Formula & Symmetry & Theory & Result \\
\hline
HgCs$_{2}$Cl & Cmcm & r2SCAN+rVV10 & field gradient Vzz (Cl) -0.65 ×10²¹ V/m²; field gradient's asymmetry (Cl) 0.10; quadrupole coupling size (Cl) 1.29 MHz; highest NQR line (Cl) 0.644 MHz \\
Dy3WO6(BO3) & P63 & r2SCAN & field gradient Vzz (W) -26.1 ×10²¹ V/m²; field gradient's asymmetry (W) 0.00; field gradient Vzz (B) 2.76 ×10²¹ V/m²; field gradient's asymmetry (B) 0.00; quadrupole coupling size (B) 2.71 MHz; highest NQR line (B) 1.35 MHz \\